With r2SCAN, we obtain for cubic LuNi4Sn [F-43m, cubic] a bulk elastic modulus of 159 GPa.
Calculations on MnFe4Sb12 [Im-3] with r2SCAN (remark: the magnetic order is undecided) yield a largest local moment of 4.75 Bohr magnetons, a μ_0M of 0.27 T, an abs(P(E_F)) of 79 % and an energy gain of the FM state over the most stable alternative spin configuration of 1 meV per magnetic atom.
With r2SCAN, we obtain for hexagonal Sr3EuSn12O16 [P-6, hexagonal] a density of 6.01 g cm⁻³, a formation energy with respect to competing phases of 86 meV per atom and an atomization energy per atom of 4.70 eV/atom.
With r2SCAN, we obtain for rhombohedral Zr2Fe3Ni [R-3m, rhombohedral] an enthalpy of formation of -0.2 eV/atom.
With r2SCAN, we obtain for the (11-20) surface plane of rhombohedral beryllium sulfide [R3m, rhombohedral] a surface energy per unit area of 0.7 J/m².
With RPBE, we obtain for the (0001) surface plane of trigonal NaTi9Ta4NS25 [P3, trigonal] (remark: relaxed again to a c axis 11% longer than its try's) a DFT-RPBE adsorption energy E_ads of H of -0.09 eV, a RPBE-calculated adsorption energy E_ads for OH of 1.01 eV and a ΔE_H* − ΔE_OH* from RPBE of -1.09 eV.
Calculations on the (100) surface plane of α-selenium dioxide (slab: large) with the study of adsorption in HSE06 (starting from r2SCAN+rVV10's structures) yield an adsorption energy E_ads of H at the HSE06 level of -0.37 eV.
With r2SCANh, we obtain for monoclinic Ta7V7WPoO40 [Cm, monoclinic] an atomic volume of 16 Å³/atom.
Calculations on SrTe2O7 [P31] with r2SCAN yield a G-modulus of 73 GPa and a Young's modulus (Y) of 179 GPa.
With r2SCAN+rVV10, we obtain for rhombohedral La3YTe6 [R3, rhombohedral] an enthalpy of formation of -1.7 eV/atom.
Calculations on trigonal Mg2Sc2Sn2O9 [P3c1, trigonal] with HSE06 yield a theoretical minimum direct band gap of 5.22 eV, a density of 5.09 g cm⁻³ and a formation energy with respect to competing phases of 29 meV per atom.
Calculations on orthorhombic Ni6SnSb [Pmm2, orthorhombic] with r2SCAN yield a bulk elastic modulus of 188 GPa.
Calculations on Li3NbS4 [I-43m] with the study of doping limits (r2SCAN+rVV10, against HSE06's band edges) yield a p-type pinning energy relative to the VBM of 0.61 eV, a CBM energy minus n-type Fermi-level pinning energy of 0.29 eV and a lower of the n-type and p-type doping limits of 0.29 eV.
Calculations on the (111) surface plane of cubic NbCu3Po4 [P-43m, cubic] with r2SCAN (remark: may be polar) yield a surface energy per unit area of 0.5 J/m².
With r2SCAN+rVV10, against HSE06's band edges, we obtain for interstitial H in Mg3AsP [P3m1] a donor level below the CBM of 0.82 eV, an E_A − E_V of 0.87 eV, a deepest defect energy level (above the VBM or below the CBM, whichever is closer) of 0.82 eV and a ΔE_form(H_i, q = +1) at the VBM of 0.88 eV.
With r2SCAN, we obtain for mullite-type Bi2Fe4O9 an enthalpy of formation of -1.6 eV/atom.